Simulation summary

According to HSE06+SOC, negative charge carriers (e⁻) in PtP₂S₆ (space group C2) has a thermoelectric power (TEP) at 600 K with doping of 1e+18 per cubic centimetre of -727 μV K⁻¹, a thermoelectric power (TEP) at 600 K with doping of 1e+19 per cubic centimetre of -529 μV K⁻¹, a thermoelectric power (TEP) at 600 K with doping of 1e+20 per cubic centimetre of -335 μV K⁻¹ and a thermoelectric power (TEP) at 600 K with doping of 1e+21 per cubic centimetre of -154 μV K⁻¹.

According to HSE06+SOC, negative charge carriers (e⁻) in Zn₄OS₃ (space group P4̄3m) has a thermoelectric power (TEP) at 600 K with doping of 1e+18 per cubic centimetre of -391 μV K⁻¹, a thermoelectric power (TEP) at 600 K with doping of 1e+19 per cubic centimetre of -202 μV K⁻¹ and a thermoelectric power (TEP) at 600 K with doping of 1e+20 per cubic centimetre of -67 μV K⁻¹.

According to r2SCAN+SOC, holes in the valence band of CdMg₃Te₄ (space group P4̄3m) has a thermoelectric power (TEP) at 600 K with doping of 1e+18 per cubic centimetre of 631 μV K⁻¹, a thermoelectric power (TEP) at 600 K with doping of 1e+19 per cubic centimetre of 434 μV K⁻¹, a thermoelectric power (TEP) at 600 K with doping of 1e+20 per cubic centimetre of 242 μV K⁻¹ and a thermoelectric power (TEP) at 600 K with doping of 1e+21 per cubic centimetre of 95 μV K⁻¹.

At the HSE06+SOC level, negative charge carriers (e⁻) in MoV₂O₈ (space group Cmm2) shows a thermoelectric power (TEP) at 600 K with doping of 1e+18 per cubic centimetre of -663 μV K⁻¹, a thermoelectric power (TEP) at 600 K with doping of 1e+19 per cubic centimetre of -465 μV K⁻¹, a thermoelectric power (TEP) at 600 K with doping of 1e+20 per cubic centimetre of -274 μV K⁻¹ and a thermoelectric power (TEP) at 600 K with doping of 1e+21 per cubic centimetre of -112 μV K⁻¹.